At the r2SCAN+U level, Cu2B2O5 in P-1, no. 2 shows an enthalpy of formation of -1.79 eV per atom.
According to r2SCAN, CuGeNbO5 in Pca2_1, no. 29 (no spin) has an enthalpy of formation of -1.99 eV per atom.
At the r2SCAN level, Cu2Mg2O3 in Pm, no. 6 shows an enthalpy of formation of -1.88 eV per atom.
According to r2SCANh, Zn2W3O8 in P63mc has an enthalpy of formation of -1.98 eV per atom.